First-principles data

We ran transition-state theory on r2SCAN+rVV10 on triethylaluminium adsorbed on a full inhibitor layer of butanethiol (bound by BuSH → C4H9S* + ½ H2; 5.9 per nm²) on Mo(110) (clean surface) (1.54 nm² cell, gas at 10 Pa) (remark: not checked against measurements; with estimated vibrations) and found that its log10 of the equilibrium fractional coverage by the intact molecule, ignoring reactions (250 °C) is -8.9.

We ran r²SCAN on an O atom (bonded to 3 Ga; 3.05 Å from the defect) (the higher in shift of 2 such) at an O vacancy (charge 0; the missing O was bonded to 3 Ga; nearest metals Ga at 1.5 Å, Ga at 1.6 Å, Ga at 2.3 Å, In at 3.1 Å and Ga at 3.4 Å) in amorphous In-Ga oxide (In:Ga = 1:5) (remark: not checked against measurements; a learned potential made the glass; with the core hole its sign may differ) and found that its initial-state O 1s binding-energy shift (relative to its element's mean in the defect-free film) is 1.03 eV and its initial-state O 1s binding-energy shift (relative to the same atom without the defect) is 0.37 eV.

We ran r2SCAN+rVV10 on originally adsorbate-free amorphous HfO2 following an uptake of 2.5 HF per nm² (1.20 nm² cell) (remark: a rebuilt layer, which a real surface needn't reach; one patch of a glass that a learned potential made) and found that its highest occupied level of the slab's upper half (relative to vacuum) is -6.37 eV and its lowest unoccupied level of the slab's upper half (relative to vacuum) is -2.03 eV.

We ran HSE06 on r2SCAN geometries on an In atom (neighbours O at 2.02, 2.10, 2.11, 2.20 and 2.27 Å; nearest metal Ga at 3.17 Å; 5.28 Å from the defect) at an O vacancy (charge +1; the missing O was bonded to 1 In and 2 Ga; nearest metals Ga at 2.1 Å, Ga at 2.5 Å, In at 2.6 Å, In at 3.3 Å and Ga at 3.3 Å) in a-In-Ga-O (cation ratio In:Ga = 2:1) (remark: a learned potential made the glass; it may ionize in a larger cell; this form is never the stable one in HSE06) and found that its net s spin on the atom (in its PAW sphere) is 0.008 electrons, its net p spin on the atom (in its PAW sphere) is 0.002 electrons and its net d spin on the atom (in its PAW sphere) is 0.000 electrons.

We ran r2SCAN+rVV10 on Ni_4 on α-cristobalite SiO2(101) with 4.9 F/nm² (lowest form found, unreacted with the surface) (remark: this method missed its lab check) and found that its energy per atom relative to the bulk metal is 2.56 eV and its binding energy per atom against free atoms (positive if bound) is 2.29 eV.

We ran r2SCAN with semicore states on an O atom (bonded to 2 In and 1 Zn at 1.95 to 2.25 Å) in a-In-Zn-O (cation ratio In:Zn = 1:3) (defect-free, quenched sample 1) (remark: such values missed their lab check; a learned potential made the glass) and found that its quadrupole coupling C_Q of ¹⁷O is -4.68 MHz.

We ran r²SCAN on an O atom (neighbours Ga at 1.89 Å (which has 5 O), In at 2.04 Å (4 O), In at 2.25 Å (6 O); 4.06 Å from the defect) at an O vacancy holding one H (charge 0; as H on metal; the missing O was bonded to 1 In and 3 Zn; nearest metals Zn at 1.7 Å, Zn at 1.9 Å, Zn at 2.6 Å, In at 2.7 Å and Ga at 3.2 Å) in amorphous InGaZnO4 (remark: not checked against measurements; a learned potential made the glass; this form is never the stable one in HSE06) and found that its isotropic ¹⁷O hyperfine coupling is -50.5 MHz, its principal ¹⁷O hyperfine value (smallest in size) is -26.2 MHz, its principal ¹⁷O hyperfine value (middle in size) is -26.8 MHz and its principal ¹⁷O hyperfine value (largest in size) is -98.5 MHz.

When the isolated neutral F–F diatomic system (lowest electronic state found, head-on collision, by centre-of-mass energy) is calculated with scalar-relativistic CCSD(T) (remark: not checked against measurements), the distance of closest approach (at 1 eV) is 1.124 Å, the distance of closest approach (at 3 eV) is 1.059 Å, the distance of closest approach (at 10 eV) is 0.940 Å, the distance of closest approach (at 30 eV) is 0.794 Å, the distance of closest approach (at 100 eV) is 0.614 Å and the distance of closest approach (at 1000 eV) is 0.2803 Å.

When the gas-phase dissociative ionization e⁻ + IrF2(NH2) → IrF2⁺ + NH2 + 2 e⁻ is calculated with PBE0-D3(BJ)//ωB97X-D3(BJ) (remark: not checked against measurements), the thermochemical threshold energy at 0 K is 13.09 eV.

We ran rev-vdW-DF2 on the reaction Cu(P(CH3)3)(acac)* → Cu(P(CH3)3)* + acac* on Al-terminated θ-CuAl2(001) (acac: acetylacetonate) (remark: this method puts whole depositions too far uphill; a bond is so stretched that an adsorbate may be little more than its pieces; the surface itself rearranges) and found that its reaction energy (each species adsorbed separately) is -0.69 eV.

When the gas-phase ion-pair formation e⁻ + MgHCl → MgCl⁺ + H⁻ + e⁻ is calculated with r2SCAN-D4//ωB97X-D3(BJ) (remark: not checked against measurements), the thermochemical threshold energy at 0 K is 9.92 eV.

We ran r2SCAN+rVV10//rev-vdW-DF2 on the CHCHCHCCHO + O → CCHCHCCHO + OH reaction with all species adsorbed on Ir(111) (remark: the same calculation in rev-vdW-DF2 missed its lab check) and found that its activation barrier from the separately adsorbed reactants is 1.54 eV.